r²SCAN predicts that monoclinic BaS4Zn3 (#3) has an enthalpy of formation of -1.22 eV per atom. r²SCAN gives hexagonal InNSc2(10-12) surface (#194) a workfunction of 3.22 eV. r²SCAN+rVV10 predicts that orthorhombic Nb5Pb2Te2 (#65) has a net magnetic moment μ of 0.00 μB/atom. r²SCAN predicts that the (192) surface of Ga9Ge2BiAs6 (Imm2) has a surface energy per unit area of 0.66 J m-2. r²SCAN+rVV10 predicts that the (110) surface of RhPtAs (Fm-3m) has a surface energy per unit area of 1.33 J m-2. the study of doping limits (r²SCAN, against HSE06's band edges) gives Cs3LiSi4 (Pnma) a p-type pinning level E_pin − E_VBM of 0.39 eV, an n-type doping limit below the CBM of 0.25 eV and a min(n-type doping limit below CBM, p-type doping limit above VBM) of 0.25 eV. r²SCAN gives cubic FeGaGeIr(110) surface (#216) (slab: large) a DFT-r2SCAN adsorption energy of atomic fluorine of -0.73 eV. r²SCAN gives tetragonal Os4Sc2TaZr(103) surface (#123) a surface energy per unit area of 3.02 J m-2. r²SCAN+rVV10 gives monoclinic ClI2Sc (#12) a net magnetic moment μ of 0.00 μB/atom. r²SCAN predicts that Mg2Ta2W4Ru3 (I4/mmm) has a volume of 16.2 Å^3/atom. r²SCAN predicts that Cs2As3 (Fddd) has a net magnetic moment μ of 0.00 μB/atom. r²SCAN gives trigonal As20CsSc24Te8 (#156) an enthalpy of formation of -1.50 eV per atom. r²SCAN gives the (112) surface of Ni6GeSi (P4/mmm) (remark: on (112), C next to Ni, O to Ni and Si) a r²SCAN co-adsorption energy of adjacent CO2 fragments of -1.55 eV. HSEsol predicts that tetragonal Ag16Mg8PbSe32Si7 (#111) has an enthalpy of formation of -0.60 eV per atom. r²SCAN+rVV10 gives tetragonal FI2La(110) surface (#87) an ionization potential of 6.44 eV. r²SCAN+rVV10 gives the (100) surface of Mg2HfTe4 (P4122) a surface energy per unit area of 0.52 J m-2.